First-principles data

## La$_{3}$Cu$_{3}$Bi$_{4}$ [I-43d, cubic], [110] axis strained uniaxially by -1%
PET-OMAD-S (machine-learned potential) results
strain energy per atom: 0.706 meV per atom
uniaxial tensile stress (negative in compression): -0.912 GPa

## K$_{2}$BaIrO$_{4}$ [I-4m2, tetragonal], biaxially strained by -2% in the (001) plane
AK13 results
net magnetization: 0.00 μB/atom

## Cd$_{2}$InVAs$_{4}$ [I-4, tetragonal]
r²SCAN results
atomic volume: 26.3 Å³/atom

## CsCuF$_{6}$ [R-3, rhombohedral]
r2SCAN+rVV10+SOC results
formation enthalpy: -1.69 eV/atom

## TiW$_{2}$NiSi$_{4}$ [Pm, monoclinic]
PBEsol results
theoretical VBM–CBM gap: 0.00 eV

## Ga$_{2}$AlP$_{3}$ [Cm, monoclinic], at p = 3 GPa
WC results
atomic volume: 19.9 Å³/atom

## brownmillerite Sr$_{2}$In$_{2}$O$_{5}$ [Ima2, orthorhombic], [010] axis strained uniaxially by -1.5%
HSE06 results
largest In–ligand distance in the first coordination shell: 2.274 Å
average Poisson strain: 0.500 %

## Sc$_{2}$GeSe$_{4}$ [P-1, triclinic]
optPBE-vdW results
remark: doubtful: it includes the strain energy of another functional's geometry
formation enthalpy: -1.28 eV/atom

## SnGe$_{2}$SiO$_{8}$ [Cmmm, orthorhombic]
LAK results
remark: doubtful: it includes the strain energy of another functional's geometry
formation enthalpy: -2.10 eV/atom

## Ba$_{2}$Pb$_{4}$HfO$_{8}$ [I4/mmm, tetragonal], at p = 9 GPa
HSE06 results
volume change: -7.937 %

## Y$_{2}$Pt$_{2}$In [Immm, orthorhombic]
BEEF-vdW results
formation enthalpy: -0.99 eV/atom

## MgZrCoIn [F-43m, cubic]
PBEsol results
single-crystal elastic constant C44: 70.14 GPa
isotropic Poisson ratio (VRH): 0.309
longitudinal sound velocity v$_{l}$ (polycrystalline): 5.020 km/s
transverse acoustic velocity v$_{T}$ in polycrystalline form: 2.637 km/s
elastic-constant Debye temperature T$_{D}$: 344.3 K

## LiAuBr$_{2}$ [R-3m, rhombohedral]
SevenNet-0 (machine-learned potential) results
formation enthalpy: -0.92 eV/atom

## Pb2BO3Br [P321]
WC results
remark: doubtful: it includes the strain energy of another functional's geometry
formation enthalpy: -1.64 eV/atom

## C$_{3}$H$_{3}$ClN$_{2}$O$_{3}$ [P2$_{1}$/m, monoclinic]
rVV10 results
G$_{VRH}$: 5.52 GPa
VRH Young's modulus: 14.56 GPa
isotropic Poisson ratio (VRH): 0.319

## Cd$_{4}$S$_{2}$SeTe [P3m1, trigonal]
AM05 results
formation enthalpy: -0.51 eV/atom